According to r²SCAN, CsEu(NH2)3 [C2/c] has a total magnetic moment per atom of 0.63 μB/atom.

According to r²SCAN+rVV10, C16H16HgN2O8S2 [P-1] has a hole effective mass at 21° from the c axis of 18 m_0 and a mh* at 17° from [11−1] of 28 m_0.

According to r²SCAN+rVV10 shifted to the HSE06 gap, CsSeCN (cesium selenocyanate) [Pnma] has a threshold energy for direct absorption of 1 per micrometer of 4.94 eV, a calculated onset–gap separation (E_onset − E_gap) of 0.01 eV, a threshold energy for direct absorption of 10 per micrometer of 4.99 eV, a direct absorption coefficient at 589 nm of 0.00 per μm and an ideal solar cell efficiency for a 0.5 μm thick absorber with direct absorption only of 0.0 %.

According to r²SCAN, HfV6Sn4 intermetallic [R-3m] has a density of states at the Fermi level of 0.43 per eV per atom.

At the r²SCAN level, W2Cr3Fe intermetallic [R-3m] shows a plasma frequency of 3.52 eV, a √⟨v_F²⟩ of 2.62 ×10⁵ m/s, an electrical resistivity times electron MFP of 12.0 ×10⁻¹⁶ Ω m², a smallest intraband plasma frequency of 2.80 eV, a Drude plasma energy (maximum over directions) of 3.83 eV and a ρλ along the most favorable axis of 10.6 ×10⁻¹⁶ Ω m².

At the r²SCAN+rVV10 level, AlH2P3O10·2H2O [P2/c] shows a distance to the convex hull of 9 meV per atom, a cohesion energy of 4.83 eV/atom and a theoretical density of 2.42 g/cc. Measurements on Al(H2PO4)3 (phase not stated) find a density of 2.19 g/cm³ (powder, 298 K).

According to r²SCAN, the lanthanum cerium copper sulfide LaCeCuS4 [P2_1/m] has a saturation magnetization of 0.064 T and a spin polarization at EF of 72 %.

At the r²SCAN level, TmMgGa intermetallic [P-62m] shows an elastic shear modulus of 56.6 GPa, a Young's modulus of 133 GPa, a ν of 0.17, a theoretical density of 6.74 g/cc, a bulk modulus B of 67.6 GPa and an A^U of 0.20.

According to r²SCAN+rVV10, Pr10C4Br15 [P-1] has a C45 of -3.9 GPa, a C46 of 1.6 GPa and a C56 of -3.0 GPa.

At the HSE level, C5H6CoO4 [P2/c] shows a calculated Eg of 5.14 eV.

According to r²SCAN+rVV10, WMo3Te4Se4 [P3m1] has a density of states effective mass for electrons of 1.3 m_0, a conduction-band effective DOS at room temperature of 3.6e+19 cm⁻³, an energy separation to the next conduction band of 0.24 eV, an effective mass of a hole (m*h) of 1.4 m_0, an effective hole mass for density of states calculations of 2.2 m_0 and a hole effective density of states (Nv) at room temperature of 7.9e+19 cm⁻³.

According to r²SCAN, CsKF3 [P21/m] has a distance to the convex hull of 37 meV per atom, a cohesion energy of 3.20 eV/atom and a theoretical density of 3.65 g/cc.

According to r²SCAN shifted to the HSE06 gap, the lanthanum tantalum oxide La3TaO7 [P-1] has a zero-frequency electronic refractive index of 2.03, an ε∞ of 4.13, a refractive index n (λ = 589 nm) of 2.07, a double refraction at long wavelengths of 0.022, a Δn(589 nm) of 0.023 and a νd of 36.

At the r²SCAN level, the strontium silver gold silicide Sr2AgAu6Si [C2/m] shows an electric field gradient Vzz at Sr of 1.88 ×10²¹ V/m², an EFG asymmetry parameter η at the Sr site of 0.07, an absolute value of the nuclear quadrupole coupling constant of strontium of 13.8 MHz, a highest Sr NQR frequency of 2.31 MHz, an electric field gradient Vzz at Ag of -11.6 ×10²¹ V/m² and an EFG asymmetry parameter η at the Ag site of 0.15.

According to r²SCAN+rVV10, TiH2Se2 [C2/m] has a wavelength of the dip in R(λ) of 500 nm and a reflectance at the dip of 16 %.

At the r²SCAN level, Ca4NiZn3 intermetallic [Pmm2] shows an ε1 at 633 nm of -9.3 and an absorptive part ε2 of the complex permittivity for 633 nm light of 10.

According to r²SCAN+rVV10 shifted to the HSE06 gap, C8H7ClO [P2_12_12_1] has a zero-frequency electronic refractive index of 1.77, an ε∞ of 3.13, a refractive index n (λ = 589 nm) of 1.82, a double refraction at long wavelengths of 0.332, a Δn(589 nm) of 0.380 and a νd of 22.

At the r²SCAN+rVV10 level, NbBi intermetallic [Pmma] shows an interband ε2 at 0.5 eV of 26, an interband ε2 at 0.75 eV of 30, an interband ε2 at 1 eV of 29, an interband ε2 at 1.25 eV of 34, an interband ε2 at 1.5 eV of 32 and an interband ε2 at 2 eV of 26.

According to r²SCAN, ThFeAsN [P4/nmm] has a bulk modulus K of 90 GPa.

At the r²SCAN level, BaCu2Ga2 [I4/mmm] shows an average QTAIM charge of Ba of 1.28 e, an average QTAIM charge of Cu of -0.38 e and an average QTAIM charge of Ga of -0.26 e.

At the r²SCAN level, Cu2SF [R-3m] shows an average QTAIM charge of Cu of 0.77 e, an average QTAIM charge of S of -0.81 e and an average QTAIM charge of F of -0.74 e.

At the r²SCAN level, the praseodymium molybdenum sulfide PrMo6S8 [R-3] shows an average interband ε₂ between 800 and 2500 nm of 3.1.

At the r²SCAN level, Ti5MnCo6 intermetallic [Cmmm] shows an elastic shear modulus of 94.5 GPa, a Young's modulus of 238 GPa, a ν of 0.26, a theoretical density of 6.85 g/cc, a bulk modulus B of 163 GPa and an A^U of 0.04.

According to r²SCAN, CaMgZn4 intermetallic [F-43m] has an unscreened intraband plasma energy of 6.23 eV, a first (lowest) plasmon energy of 11.42 eV, a −ε1/ε2 at 633 nm of 0.47, a solar absorptance of an opaque sample of 24 %, a daylight transmission at 10 nm thickness of 14 % and an average interband ε₂ between 800 and 2500 nm of 48.